Computed values

Crystal	Functional	Remark	Result
Ho(0001) [P6₃/mmc]/SiO₂(101) [P4₁2₁2]	r²SCAN+rVV10	-	shortest distance across 2.27 Å; interface dipole -2.33 eV
Pr₂O₃(0001) [P3̄m1]/SrSb₂O₆(112̄0) [P3̄1m]	r²SCAN+rVV10	-	work of separation 1.96 J/m²; shortest distance across 1.94 Å; interface dipole -1.90 eV
Pm-3n Mo3Ga(100) on Pca21 ZrO2(100)	r²SCAN+rVV10	this method failed a lab check: work of separation	work of separation 2.21 J/m²
CaHfO3/BaTiO3 on PrScO3(001)	a dielectric-dependent hybrid + spin-orbit coupling	this method failed a lab check: barrier for electrons	electron barrier from the first layer into the second -2.770 eV